Simulation summary

Within GGA-PBEsol, monoclinic Mg₄Ag₂Au₄InGa (P2/m) is found to have a cell volume per atom of 18 A^3/atom.
orthorhombic SiSe₂ (Ibam) was studied in HSE06+D3, where its theoretical minimum direct energy gap equals 3.238 eV and its orientationally averaged effective hole mass (harmonic average) equals 1.433 m₀.